Calculations on Hf₀.₅Zr₀.₅O₂ (Pca2₁) doped with Ce at 6.25% of the cation sublattice ((111) thin film under -2% epitaxial strain, equal biaxial, one Hf₁₅Zr₁₅Ce₂O₆₄ SQS supercell, single-domain, Cartesian 1 along the longest lattice vector of the polar cell, 3 along +P with fluorite as the zero of polarization) with DFT-PBEsol (remark: not checked against measurements) yield a stiffness coefficient C11 of 406 GPa, a stiffness coefficient C22 of 396 GPa, a stiffness coefficient C33 of 378 GPa, a stiffness coefficient C23 of 141 GPa, a stiffness coefficient C13 of 139 GPa and a stiffness coefficient C12 of 174 GPa.